First-principles data

* RhPt3Al6 (P3m1): DFT (PBEsol) density of states within about 0.2 eV of the Fermi level 0.262 states/eV per atom
* Mn₂Rh₃Ni₃ (P4̄m2, no. 115): DFT (PBEsol) density of states within about 0.2 eV of the Fermi level 1.319 states/eV per atom, spin polarisation near the Fermi level 38.25 %, largest spin moment on one atom 3.045 μB